Computed values

Within r2SCAN meta-GGA, AuSnSb (space group P3m1) is found to have a density of states within about 0.2 eV of the Fermi energy of 0.428 states/eV per atom, an average Fermi velocity of 11.49 10⁵ m/s, a VRH shear modulus G of 18.58 GPa, a polycrystalline Young's modulus (Hill) of 50.67 GPa, a C11 of 79.46 GPa and a C12 of 44.76 GPa.

wurtzite-derived Mg2PN3 was studied in LAK, where its E_onset (α = 10 μm⁻¹) equals 5.997 eV, its reflectivity at 589 nm equals 10.79 %, its refractive index at 589 nm equals 1.978, its k (589 nm) equals 0.000, its refractive index at 193 nm equals 2.626 and its k (193 nm) equals 0.391.

Within GGA-PBEsol, tetragonal NaLi2MoO4 (space group P-42c, No. 112) (remark: doubtful: the gap is so narrow that the bands may be inverted) is found to have a hole effective mass (harmonic mean over directions) of 2.100 m_e.

Within GGA-PBEsol, MgAgAs-type TiPtGe (uniaxially strained by -0.75% along [110]) is found to have a calculated bandgap of 0.86 eV.

orthorhombic BeHgZn3Se5 (space group Imm2, No. 44) was studied in PET-OMAD-S (machine-learned potential), where its formation energy per atom equals -0.58 eV atom⁻¹.

Within WC, stannite CFTS (remark: not the ground state) is found to have a density of states within about 0.2 eV of the Fermi energy of 0.392 states/eV per atom, a DOS spin polarization near EF of -47.85 % and a largest on-site spin moment of 2.844 μ_B.

MgHgS2 (space group Cm) (-1% biaxial strain in the (001) plane) was studied in mTASK, where its calculated bandgap equals 2.48 eV.

CsHgAlCl6 (space group P312) was studied in TASK (remark: doubtful), where its hole effective mass (harmonic mean over directions) equals 6.092 m_e.